First-principles data

We ran rev-vdW-DF2 on a two-dimensional (2D) nanosheet of trigonal NiGa2S4 (space group P-3m1, #164) (layer count 2) and found that its work function is 4.55 eV.
We ran PBE+D2 on a (10-10)-oriented surface of trigonal MoCrC2 (space group P-3m1, #164) (9.7 Å thin film) (remark: doubtful) and found that its work function is 4.52 eV.
We ran DFT-PBE on the (11-20) surface of YTe (space group P63/mmc) (4.2 Å film) and found that its work function is 3.58 eV.
We ran PBE+rVV10L on a (110)-oriented surface of tetragonal AuIn (space group P4/mmm, #123) (10.7 Å thin film) and found that its work function is 4.46 eV.